Calculated properties

r2SCAN meta-GGA predicts that monoclinic ruthenium iridium arsenide (RuIr8As23) [Pm] has a formation enthalpy of -0.40 eV atom⁻¹.

r2SCAN+rVV10 predicts that monoclinic Sn3SbSe6 [P2_1/m] has a formation enthalpy of -0.37 eV atom⁻¹.

r2SCAN+rVV10 gives inverse trirutile Cr2TeO6 a formation enthalpy of -1.95 eV atom⁻¹.

r2SCAN+rVV10 predicts that triclinic Cd36BSe24S12 [P1] (nonmagnetic calculation) has a formation enthalpy of -0.68 eV atom⁻¹.

r2SCAN+rVV10 predicts that Li2ZrN2 [P-3m1] has a formation enthalpy of -1.36 eV atom⁻¹.

r2SCAN+U gives Ca8La8Co7PdNb8O48 [P1] a formation enthalpy of -3.01 eV atom⁻¹.

r2SCAN meta-GGA predicts that monoclinic intermetallic Ca3Mg7Sn4 [C2/m] has a formation enthalpy of -0.42 eV atom⁻¹.

r2SCAN meta-GGA gives tetragonal intermetallic MnAu2 [I4/mmm] a formation enthalpy of -0.30 eV atom⁻¹.

r2SCAN meta-GGA predicts that trigonal strontium zinc tantalum oxide (Sr7ZnTa32O88) [P312] has a formation enthalpy of -3.18 eV atom⁻¹.

r2SCAN meta-GGA predicts that hexagonal tungsten manganese phosphide (WMnP2) [P6_3/mmc] has a formation enthalpy of -0.52 eV atom⁻¹.

HSE06 hybrid DFT predicts that trigonal sodium zinc tungsten oxide (Na2Zn2W2O9) [P-3c1] has a formation enthalpy of -1.98 eV atom⁻¹.

r2SCAN meta-GGA predicts that CaGe4O9 [C2] has a formation enthalpy of -2.06 eV atom⁻¹.